Simulation summary

We ran HISS+SOC on rhombohedral Cd₃Pb₂Se₄Te (space group R3m) and found that its volume is 34 Å³ per atom.

When β-MoGe₂ (space group I4/mmm) (uniaxial strain ∥ [100]: +3%) is calculated with vdW-DF-cx, the density of states within about 0.2 eV of the Fermi level is 0.256 states/eV per atom, the mean Fermi velocity is 3.806 10⁵ m/s, the energy relative to the unstrained cell is 10.97 meV/atom and the uniaxial stress, positive in tension is 7.678 GPa.

We ran TM on cubic Ba₂IrO₆ (space group Fm3̄m) (ε_biax = +1.5% in the (110) plane) and found that its density of states within about 0.2 eV of the Fermi level is 0.647 states/eV per atom.

We ran DFT (PBEsol) on Mo4GaPbC2 (space group P-6m2) and found that its volume is 14 Å³ per atom.

We ran hybrid DFT (HSE06) on trigonal Cd₂SeTe (space group P3m1) (ε_biax = +3% in the (112̄0) plane) and found that its lattice constant a is 4.564 Å, its lattice constant c is 30.27 Å, its density is 5.406 g/cm³, its mean distance to the nearest neighbour is 2.746 Å, its shortest distance from Se to its first shell of neighbours is 2.703 Å and its longest distance from Se to its first shell of neighbours is 2.764 Å.

When hexagonal Ti₂Sn (space group P6₃/mmc) (shear strain of +1.2% between the [11̄00] and [0001] directions) is calculated with DFT (PBEsol) (remark: doubtful: the average over energy may be far from the value at the Fermi level itself, and can even change the other way), the density of states within about 0.2 eV of the Fermi level is 0.606 states/eV per atom.

We ran r2SCAN+D3(BJ) on alpha-tetrathiafulvalene (C₆H₄S₄) (at a pressure of 6 GPa) (remark: without LO-TO splitting) and found that its highest zone-center phonon is 3267 cm⁻¹.

When Mg2PtPd3 (space group Cmmm) (+1.5% biaxial strain in the (001) plane) is calculated with DFT (PBEsol), the volume is 15 Å³ per atom.

We ran DFT (PBEsol) on rhombohedral MoSi₄C₅ (space group R3m) and found that its lattice constant a is 3.087 Å, its lattice constant c is 39.27 Å, its density is 4.125 g/cm³ and its mean distance to the nearest neighbour is 1.898 Å.

When Na3RuF7 (space group Cm) (on the lattice of Ag3RuF7) is calculated with DFT (PBEsol), the magnetic moment is 0.2 μB per atom.

When TiNb4Mo (space group F-43m) (on the lattice of TiV4Mo) is calculated with DFT (LDA), the density of states within about 0.2 eV of the Fermi level is 0.743 states/eV per atom.

When tetragonal MnPd₅As (space group P4/mmm) (spin spiral, turn angle 120°) is calculated with DFT (PBEsol), the density of states within about 0.4 eV of the Fermi level is 0.437 states/eV per atom and the largest spin moment on one atom is 3.959 μB.